DFT results

V2S5 (C2/c), on the lattice of Ta2S5; r2SCAN+D3(BJ); density of electronic states g(E) within roughly 0.4 eV on either side of the Fermi level 0.394 states/eV per atom
MoVS2Se2 (P3m1, #156), at 2 GPa; r2SCAN; calculated VBM–CBM gap 0.00 eV